Calculated properties

crystal; space group; case; theory; remark; result
La₂Pd₄InGe₃ (lanthanum palladium indium germanide); P4̄m2; -; OFR2; -; near-Fermi-level density of states (DOS, window half-width ≈ 0.4 eV) 0.583 states/eV per atom
Cs₂TeI₄; I4/mmm; neutral Vac_I, 28-atom cell, from the pure elements; r²SCAN; -; formation energy E_f 1.71 eV
Pb₆S₂SeTe₃; C2; neutral Se_S (site 1 of 2), 36-atom cell; M11; -; "calculated widest DOS gap near the Fermi level E_F 5.678 eV; calculated E_gap (HOMO-LUMO) 5.678 eV"
Zn₃In₂Se₆ (zinc indium selenide); R3; Sb_Se (site 1 of 4), 1 in 18; GGA-PBEsol; -; energy of substitution 2.08 eV
Cd₅S₂SeTe₂; Cm; -; r2SCAN+SOC; doubtful: it includes the strain energy of another functional's geometry; heat of formation -0.68 eV atom⁻¹
Tl₂O₂ClBr; Pmm2; -; SevenNet-0+D3(BJ) (machine-learned potential); -; volume 23.4 Å^3/atom
intermetallic Ag₃Al₄(112̄0) surface; R3̄m; 5.9 Å film; r²SCAN; doubtful: the cells may differ in a second way, such as a distortion that only some of them made, so their differences needn't come from the stated change; near-Fermi-level density of states (DOS, window half-width ≈ 0.2 eV) 0.230 states/eV per atom
Co₂Fe₃CrY₂C₂; Fmmm; -; r²SCAN; doubtful: the cell isn't fully relaxed; magnetization M 1.00 μ_B/atom